DFT results

uncovered amorphous HfO<sub>2</sub> surface, ligand transfer O* + COF2 → O-COF* + F*, which hands F to a top Hf atom (originally bonded to 5 O), 1.19 nm² surface cell by r2SCAN+rVV10 (remark: one patch of a glass that a learned potential made) → length of the new F-Hf bond in the product 1.91 Å, length of the new C-O bond in the product 1.28 Å